Q: What does HSE06 hybrid DFT give for CdS2Sn(11-20) (P6_3mc) (9.9 Å film)?
A: The mean distance to the nearest neighbour is 2.521 Å, the distance between the film's outermost nuclei is 8.577 Å and the shortest distance between two atoms is 2.469 Å.

Q: What does r2SCAN meta-GGA give for a neutral B monovacancy in BF5Li2 (I4_1/amd) (32-atom cell) (remark: doubtful: the cell, or its vacuum, may be too small for this result)?
A: The net spin moment of the cell is 1 μB and the largest spin moment on one atom is 0.255 μB.

Q: What does DFT (PBEsol) give for EuH2 (Pnma)?
A: The magnetic moment is 2.33 μB per atom.

Q: What does DFT (PBEsol) give for a neutral Se monovacancy in FeHf6Se2 (P31m) (27-atom cell)?
A: The density of states within about 0.4 eV of the Fermi level is 0.801 states/eV per atom.

Q: What does MACE-MPA-0 (machine-learned potential) give for Nb substituting for Al in Al (Immm) (1 in 48)?
A: The substitution energy is -1.19 eV.

Task: estimate the AM05 result for a neutral Cu-on-Zr antisite in ZrAuCu4 (F-43m) (24-atom cell, from the pure elements) (remark: doubtful: it includes the strain energy of another functional's geometry).
Answer: formation energy 2.71 eV

Task: estimate the B3LYP result for epsilon-O5PV (Cc).
Answer: calculated widest gap near the Fermi level 3.484 eV and calculated gap between filled and empty levels 3.484 eV

Q: What does r2SCAN meta-GGA give for substitutional As on the Bi site in Au9Bi2La (C2/m) (1 in 6)?
A: The lattice constant a is 9.743 Å, the lattice constant b is 5.632 Å, the lattice constant c is 9.876 Å, the mean distance from the doped site to its 15 nearest neighbours is 3.329 Å and the change in volume per atom is -0.099 %.

Q: What does r2SCAN+rVV10 give for a neutral Se monovacancy (site 6 of 7) in Se7TaTeW3 (P3m1) (48-atom cell)?
A: The density of states within about 0.4 eV of the Fermi level is 0.262 states/eV per atom.

Task: estimate the HSE06 hybrid DFT result for Al6MoNb(010) (C2/m) (3.9 Å film) (remark: doubtful: it includes the strain energy of another functional's geometry).
Answer: surface energy 2.08 J/m²

Task: estimate the HSE06 hybrid DFT result for the (001) surface of ScSeS (C2/m) (15.1 Å film).
Answer: calculated band gap 1.58 eV

Q: What does r2SCAN+D3(BJ) give for a nanosheet of As2SeTe2 (R-3m) (3 layers)?
A: The cleavage energy is 0.36 J/m².

Task: estimate the DFT (PBEsol) result for Al substituting for Si (5-fold site) in Mg5Si3 (Fmmm) (1 in 12).
Answer: substitution energy 0.71 eV

Q: What does HSEsol give for AuPd6Pt (P4/mmm)?
A: The density of states within about 0.4 eV of the Fermi level is 1.113 states/eV per atom.

Q: What does r2SCAN meta-GGA give for Au3In2Sb(010) (Cmcm) (7.4 Å film) (remark: doubtful)?
A: The density of states within about 0.2 eV of the Fermi level is 0.485 states/eV per atom.

Q: What does HISS give for the (100) surface of MnFe3PtNi3 (Imm2) (8.9 Å film)?
A: The magnetic moment is 2.12 μB per atom.

Task: estimate the r2SCAN+D3(BJ)-ATM result for ScSi8Y7 (Pmm2) (middle pair).
Answer: density of states within about 0.4 eV of the Fermi level 0.490 states/eV per atom and interaction energy of the pair (negative for attraction) -0.044 eV

Task: estimate the HSE06 hybrid DFT result for a neutral V-on-Nb antisite in NbV2Ga2 (P4/mbm) (30-atom cell).
Answer: density of states within about 0.4 eV of the Fermi level 0.412 states/eV per atom

Q: What does HSE06 hybrid DFT give for Ag4Al7(100) (C2/m) (9.1 Å film) (remark: doubtful: it includes the strain energy of another functional's geometry)?
A: The surface energy is 0.87 J/m².

Task: estimate the HSE06 hybrid DFT result for substitutional Ti on the Hf site (next to 4 C and 2 N) in CHf2N2Nb (I4mm) (1 in 10) (remark: doubtful: it includes the strain energy of another functional's geometry).
Answer: substitution energy -0.09 eV

Task: estimate the r2SCAN meta-GGA result for Al2Ga3N2P3(010) (Cm) (3.6 Å film).
Answer: ionization energy 6.05 eV

Task: estimate the HSE06 hybrid DFT result for Ge2NbSi4W2(110) (I4mm) (9.2 Å film).
Answer: calculated band gap 0.00 eV

Q: What does HSE06 hybrid DFT give for Si substituting for In in Ti3InN (C2/m) (1 in 6) (remark: doubtful: it includes the strain energy of another functional's geometry)?
A: The substitution energy is -0.84 eV.

Task: estimate the WC result for a neutral Ge monovacancy (site 2 of 2) in a sheet of As2Ge (48-atom cell).
Answer: electron affinity 5.03 eV